First-principles data

Compound	Space group	observed	Theory	Remark	Formation energy [eV/atom]
tetragonal MgRhNi2C	P4/mmm, #123	-	PET-OMat-S (machine-learned potential)	-	-0.22
tetragonal Mg2ScZrAu2In2	P-4m2, #115	-	PET-OMat-S (machine-learned potential)	-	-0.45
rhombohedral Mg2AsPSe6	R3, #146	-	rVV10	-	-0.52
Zn2SnSiP4	I-4	-	LDA	-	-0.26
SrCaAg2	Amm2	-	PET-OMat-S (machine-learned potential)	-	-0.33
trigonal AgCu3Al2	P3m1, #156	-	HSE06	doubtful: it includes the strain energy of another functional's geometry	-0.03
trigonal Cd3HgS2Te2	P3m1, #156	-	PBEsol	-	-0.39
orthorhombic BaAgAuGa2	Imm2, #44	-	r2SCAN	-	-0.49
tetragonal LiAg2SO4F	P-42m, #111	-	SevenNet-l3i5 (machine-learned potential)	-	-1.26
cubic Co3PtN	Pm-3m, #221	-	PET-OMat-S (machine-learned potential)	-	-0.05
hexagonal Ti4SnN2O	P-6m2, #187	-	PBEsol	-	-1.75
trigonal In2Al4P5As	P3m1, #156	-	PBEsol	-	-0.42
triclinic BiSb3Si2O10	P1, #1	-	MACE-MPA-0+D3(BJ) (machine-learned potential)	-	-2.06
orthorhombic Cs3RbH4Po4	Imm2, #44	-	r2SCAN+SOC	doubtful: it includes the strain energy of another functional's geometry	-0.59
tetragonal CdCo3O4	P-4m2, #115	-	MS1	not the ground state	-1.11
AlB2-type MnB2	-	formation enthalpy -94.1 kJ/mol (hexagonal, 298.15 K)	HSE06	-	-0.21
orthorhombic CsPO3	Immm, #71	CsPO3 (phase not stated): formation enthalpy -296.7 kcal/mol (298 K)	HSE06	-	-2.26
Co4Ti3Ni	Im-3m	-	PET-OMat-S (machine-learned potential)	-	-0.31
Zr4SiC2P	P-6m2	-	HSE06	-	-1.07
HfTiS6	Pm	-	LDA	doubtful: it includes the strain energy of another functional's geometry	-1.27
tetragonal Ca2AgAu4Sb3	P-4m2, #115	-	r2SCAN	-	-0.48
monoclinic Fe2Bi2O7	C2/m, #12	-	rev-vdW-DF2	doubtful: it includes the strain energy of another functional's geometry	-1.15
monoclinic Ta10SiGe	C2/m, #12	-	PBEsol	-	-0.13
orthorhombic MgRhCuZn	Pmmm, #47	-	PBEsol	-	-0.31
CaLaZn	I4mm	-	r2SCAN	-	-0.19
monoclinic Ba3Pd3Zn3GaSi2	Cm, #8	-	HSE06	-	-0.56
VRu3	Pm-3m	-	PBEsol	-	-0.07
tetragonal KCdAs	P4/nmm, #129	-	r2SCAN	-	-0.56
rhombohedral Hg2Mg3S4Se	R3m, #160	-	PBEsol	-	-0.91
monoclinic Zr4VCr3Ge4	C2/m, #12	-	r2SCAN	doubtful	-0.64
trigonal ZrSn2S5Se	P3m1, #156	-	r2SCAN+rVV10	-	-0.99
tetragonal Hf2Au3Cu	P4mm, #99	-	MACE-MPA-0 (machine-learned potential)	-	-0.47